DFT (PBEsol) gives WLu6O12 in R-3, #148 a formation enthalpy of -3.4 eV per atom.

WC predicts that LuKO2 in P63/mmc, #194 (remark: doubtful: it includes the strain energy of another functional's geometry) has a formation enthalpy of -2.8 eV per atom.

SCAN gives ScAgTe2 in I-42d, #122 (remark: doubtful: it includes the strain energy of another functional's geometry) a formation enthalpy of -0.7 eV per atom.

rev-vdW-DF2 predicts that MoHf2Se4Te2 in P-6m2, #187 has a formation enthalpy of -0.9 eV per atom.

DFT (r2SCAN) predicts that Co6MnMo in P-6m2, #187 (remark: doubtful) has a formation enthalpy of 0.2 eV per atom.

DFT (r2SCAN) predicts that BaCs2ClI3 in Immm, #71 has a formation enthalpy of -2.1 eV per atom.

SCAN+rVV10 gives PbSn3Ag2As6 in P1, #1 (remark: doubtful: it includes the strain energy of another functional's geometry) a formation enthalpy of 0.1 eV per atom.

r2SCAN+D3(BJ) predicts that RbVOBr4 in C2 has a formation enthalpy of -1.7 eV per atom.

SevenNet-0 (machine-learned potential) predicts that PdCoLaSb2 in P4/nmm, #129 has a formation enthalpy of -0.8 eV per atom.

SevenNet-0 (machine-learned potential) predicts that Ni2N (dinickel nitride) in Pbcn, #60 (remark: doubtful: it relaxed to a cell whose proportions differ from the given one's by over 8%) has a formation enthalpy of 0.1 eV per atom.

SevenNet-0 (machine-learned potential) predicts that AuRuTi4 in P4/mmm, #123 has a formation enthalpy of -0.5 eV per atom.

DFT (r2SCAN) predicts that La3AsS in P21/m has a formation enthalpy of -1.6 eV per atom.

DFT (r2SCAN) gives Ga4Al4Cr3 in Cm, #8 a formation enthalpy of 0.0 eV per atom.

DFT (LDA) gives ordered In0.2Ga0.8P in Cm, #8 (remark: doubtful: it includes the strain energy of another functional's geometry) a formation enthalpy of -0.3 eV per atom.

rMS-RPBEl gives Au3Ge in I4/mmm a formation enthalpy of 0.0 eV per atom.

optB88-vdW predicts that InAg2NaCl6 in R3, #146 has a formation enthalpy of -1.2 eV per atom.